Calculated properties

Compound; Space group; System; Theory; Work function [eV]
Pd5Sn2; Pnma; (102) surface; r²SCAN; 4.50
B2 RuGa(210); -; -; r²SCAN; 4.54
tungsten molybdenum silicide W2Mo3Si3; Ibam, no. 72; (110) facet; r²SCAN; 4.82
intermetallic Ta11V4(001); P4_2/mnm, no. 136; -; r²SCAN; 3.85